Q: What does WC give for MoP (space group P-6m2)?
A: The DOS within ~0.2 eV of EF is 0.392 states/eV per atom and the mean Fermi velocity ⟨vF⟩ is 6.189 10⁵ m/s.

Q: What does r2SCAN give for KNaGa2Si2 (space group P4mm) (remark: doubtful)?
A: The DOS within ~0.2 eV of EF is 0.125 states/eV per atom.

Task: estimate the rMS-RPBEl result for SY2 (space group No. 186).
Answer: DOS within ~0.2 eV of EF 0.829 states/eV per atom

Task: estimate the BLYP result for F6NaRh (space group No. 148).
Answer: DOS within ~0.2 eV of EF 0.871 states/eV per atom, spin polarization around the Fermi energy -100 % and maximum atom-resolved spin moment 1.173 μ_B

Task: estimate the PBEsol result for In3Y (space group No. 139).
Answer: DOS within ~0.2 eV of EF 0.530 states/eV per atom, mean Fermi velocity ⟨vF⟩ 7.253 10⁵ m/s, Drude plasma energy ħω_p averaged over directions 5.793 eV, ħω_p,ab 5.622 eV, ωp ∥ c 6.122 eV and direction-averaged ρλ 11.37 10⁻¹⁶ Ω m²

Q: What does PBEsol give for AuLiNb (space group No. 67) (using the NbAuAg cell parameters)?
A: The DOS within ~0.2 eV of EF is 0.454 states/eV per atom.

Task: estimate the PBEsol result for TaNi5 (space group P-62m).
Answer: DOS within ~0.2 eV of EF 0.781 states/eV per atom

Task: estimate the GAM result for PtRu (space group No. 123) (shear strain of +2.25% between the [100] and [001] directions).
Answer: DOS within ~0.2 eV of EF 1.605 states/eV per atom, mean Fermi velocity ⟨vF⟩ 4.188 10⁵ m/s, ΔE vs. the undeformed cell 5.009 meV per atom and stress in shear 4.823 GPa

Q: What does PBEsol give for AlBa2Si (space group No. 38)?
A: The DOS within ~0.2 eV of EF is 0.849 states/eV per atom, the mean Fermi velocity ⟨vF⟩ is 2.363 10⁵ m/s, the shear modulus (VRH average) is 15.72 GPa, the Hill-averaged Young's modulus is 39.58 GPa, the Drude plasma energy ħω_p averaged over directions is 2.395 eV and the direction-averaged ρλ is 23.61 10⁻¹⁶ Ω m².

Task: estimate the WC result for Ga2LaSr (space group No. 38).
Answer: DOS within ~0.2 eV of EF 1.004 states/eV per atom and mean Fermi velocity ⟨vF⟩ 2.322 10⁵ m/s

Q: What does r²SCAN+SOC give for CdCuMg2S4 (space group No. 160)?
A: The DOS within ~0.2 eV of EF is 0.596 states/eV per atom.

Task: estimate the HSE06 result for CGeSi (space group No. 164).
Answer: DOS within ~0.2 eV of EF 0.037 states/eV per atom

Q: What does r2SCAN give for Cu3Zn (space group No. 194)?
A: The DOS within ~0.2 eV of EF is 0.256 states/eV per atom.

Task: estimate the r2SCAN result for YPd2Sn (space group Fm-3m).
Answer: DOS within ~0.2 eV of EF 0.469 states/eV per atom and mean Fermi velocity ⟨vF⟩ 5.485 10⁵ m/s

Task: estimate the HSE06 result for Ba2InNi2 (space group No. 166) (under an applied pressure of 2 GPa).
Answer: DOS within ~0.2 eV of EF 0.813 states/eV per atom

Task: estimate the LDA result for Pt7Sb (space group Fm-3m).
Answer: DOS within ~0.2 eV of EF 1.078 states/eV per atom